Simulation summary

| Compound | Space group | Theory | Bulk elastic modulus [GPa] |
|---|---|---|---|
| CuGe2SiAs4 | Fmm2, #42 | r²SCAN | 61 |
| Cu(NO3)2 | P-1 | r2SCAN+rVV10 | 37 |
| BaScIn | P4/nmm | r²SCAN | 32 |
| C7H2BrF4NO | P-1, #2 | r2SCAN+rVV10 | 16 |
| Ti2NiRu | P4/mmm, #123 | r²SCAN | 193 |
| La5AuAl19 | I4mm, #107 | r²SCAN | 77 |
| Y3Cu2Ge4 | C2/m, #12 | r²SCAN | 94 |
| Ba8Pt3Ag2 | C2/m, #12 | r²SCAN | 20 |